Simulation summary

Task: estimate the transition-state theory on rev-vdW-DF2//r²SCAN+rVV10 (no better than guessing on published processes) result for the initial uptake of tricarbonyl(trimethylenemethane)ruthenium after the inhibitor acetylacetone (enol) (100 Pa; a layer with a one-molecule gap in each cell wherever it stays) on Co(0001) (clean) vs. a-SiO2 (4.1 OH nm⁻²) (precursor supplied at 10 Pa) (remark: this method missed its lab check on sticking probabilities; first steps on ideal surfaces, not a film's selectivity; one patch of a glass that a learned potential made; the limits are for a further step that takes 1 s or no time; the reference surface relaxed to a lower form; the slab has a lower form; this approach missed its lab check on selectivity; uptake on Co(0001) may be too high).
Answer: lower limit of log10 of the uptake rate on Co(0001) over that on SiO2 (250 °C) 7.9, lower limit of log10 of the uptake rate on Co(0001) over that on SiO2 (350 °C) 7.5, upper limit of log10 of the uptake rate on Co(0001) over that on SiO2 (250 °C) 10.3 and upper limit of log10 of the uptake rate on Co(0001) over that on SiO2 (350 °C) 11.6